Calculated properties

According to rev-vdW-DF2, SiClI2 on Ni-terminated δ-Ni2Si(100), axes b < a < c (remark: a bond is so stretched that an adsorbate may be little more than its pieces; some starts fell apart, so it may be short-lived) has a shortest Si–Ni bond length between adsorbate and surface of 2.16 angstrom, a shortest I–Ni bond length between adsorbate and surface of 2.58 angstrom, a Cl–Si bond length in the adsorbate of 2.08 angstrom and a Si–I bond length in the adsorbate of 2.62 angstrom.